Simulation summary

HSE06 run on (100) Hg2Zn3S4Se surface (I-4m2), 3.9 Å thick film finished: computed smallest direct gap = 2.688 eV
optPBE-vdW run on YCoSn (Pnma), Pt_Co center, sublattice concentration 1/8 finished: density of states within about 0.4 eV of the Fermi level = 0.870 states/eV per atom, spin polarisation near the Fermi level = -7.98 %, net spin moment of the cell = 2.982 μB, largest spin moment on one atom = 0.604 μB
r2SCAN run on NiAu4Ag (P4/mmm), neutral Au vacancy (next to 4 Ag and 8 Au), 24-atom cell finished: mean outward shift of the defect site's first shell of neighbours = -0.031 Å, largest shift of a host atom = 0.051 Å
LDA run on Mg2MnI6 (P-31m) (remark: doubtful: it includes the strain energy of another functional's geometry) finished: energy of formation = -1.12 eV per atom
optB88-vdW run on LaScPd2 (P4/mmm), neutral La vacancy, 32-atom cell, from the pure elements (remark: doubtful: it includes the strain energy of another functional's geometry) finished: defect formation energy = 0.83 eV
HSE06 run on TaRuGe (P-6m2) finished: computed band gap = 0.00 eV
PBEsol run on Ti2TaMoAl8 (Pmm2) finished: density of states within about 0.4 eV of the Fermi level = 0.532 states/eV per atom
HSE06 run on (001) HfVO4 surface (P21/c), 14.6 Å thick film (remark: doubtful: it includes the strain energy of another functional's geometry) finished: surface energy = 1.02 J/m²
PBEsol run on UCu2Si2 (I4/mmm), (100) surface, 3.9 Å film finished: surface energy = 2.01 J/m²
PBEsol run on (001) Rb2CoO3 surface (Cmce), 13.0 Å thick film (remark: not the ground state) finished: net moment = 0.50 μB per atom
LDA run on Hf2PSe (R3m) finished: density of states within about 0.4 eV of the Fermi level = 0.547 states/eV per atom
HSE06+D3(BJ) run on TiSn4S5Se5 (Cm), 2D slab, 1L nanosheet finished: electron affinity = 5.47 eV
HSE06 run on Be2SiCN4 (I-4) finished: density = 3.311 g/cm³, mean distance to the nearest neighbour = 1.584 Å, mean distance from C to its 4 nearest neighbours = 1.493 Å, mean distance from Si to its 4 nearest neighbours = 1.723 Å
vdW-DF2 run on kagome-staircase nickel orthovanadate, Ti_V center, sublattice concentration 1/4 finished: net spin moment of the cell = 11 μB, largest spin moment on one atom = 1.495 μB
TPSS run on SnGeSe2 (P3m1), neutral Ge-on-Sn antisite (site 2 of 3), 36-atom cell, from the pure elements (remark: doubtful: it includes the strain energy of another functional's geometry) finished: defect formation energy = 0.44 eV
PBEsol run on Pd5S2 (C2/c) finished: volume = 14.7 Å³ per atom
r2SCAN+SOC run on β-diplatinum silicide finished: density of states within about 0.4 eV of the Fermi level = 0.214 states/eV per atom
PBEsol run on Au2GaSn2 (Cmc21), Al_Ga center, sublattice concentration 1/6 finished: density of states within about 0.4 eV of the Fermi level = 0.289 states/eV per atom
B1WC run on In2V2O7 (C2/m) finished: computed widest gap near the Fermi level = 2.093 eV, largest spin moment on one atom = 1.040 μB
HSE06 run on Nb9SeS8 (R3m), close pair finished: density of states within about 0.4 eV of the Fermi level = 0.517 states/eV per atom
TM run on HfMn2P2 (I4/mmm), (100) surface, 7.6 Å film (remark: doubtful) finished: computed band gap = 0.00 eV
MACE-MPA-0 (machine-learned potential) run on Pt2Ag5 (C2/m), (001) surface, 12.4 Å film finished: surface energy = 0.97 J/m²
PET-MAD-S 1.6 (machine-learned potential) run on (100) NaSr3Sb2H surface (Immm), 11.8 Å thick film finished: surface energy = 0.95 J/m²
optPBE-vdW run on ZrCuGaGe (P4/nmm) finished: density of states within about 0.4 eV of the Fermi level = 0.503 states/eV per atom
HSE06 run on (101) TlSe-type thallium indium telluride surface, 5.4 Å thick film finished: ionization potential = 5.26 eV
OFR2 run on RuCu3Al6 (P3m1), In_Al center (site 1 of 6), sublattice concentration 1/18 (remark: doubtful: it includes the strain energy of another functional's geometry) finished: substitution energy = 0.63 eV
r2SCAN+SOC run on (101) SnGe2 surface (I41/amd), 8.2 Å layer with hydrogen surface passivation finished: electron affinity = 4.02 eV
HSE06 run on (010) HfMoN2 surface (Pnma), 6.0 Å thick film finished: work function = 3.85 eV
HISS run on (100) ZnAl surface (P4/nmm), 12.7 Å thick film (remark: doubtful: it includes the strain energy of another functional's geometry) finished: surface energy = 1.00 J/m²
PBEsol run on Sr2In3Bi2 (C2/m) finished: density of states within about 0.2 eV of the Fermi level = 0.486 states/eV per atom, shear modulus (Hill average) = 6.39 GPa, Young's modulus (Hill average) = 18.09 GPa, Poisson's ratio (Hill average) = 0.416, longitudinal speed of sound in a polycrystal = 2.494 km/s, transverse speed of sound in a polycrystal = 0.945 km/s
PET-MAD-S 1.6 (machine-learned potential) run on Cs2Sr2STe2 (C2/m) finished: bulk modulus = 15 GPa
LAK run on Nb4Se3S3 (Pm) finished: density of states within about 0.4 eV of the Fermi level = 0.445 states/eV per atom